DFT results

Crystal & System & Functional & Remark & Shortest Mo-Al distance [Å] & Shortest Mo-Cu distance [Å] & Expansion normal to the boundary, relative to the clean one [Å] \\
\hline
Mo substituted on the Cu site at the (211) twin boundary in CuAl₂ (θ phase) & solute coverage 2.71 atoms/nm² & r²SCAN & may include another fault beside the boundary & 2.46 & 2.51 & 0.06 \\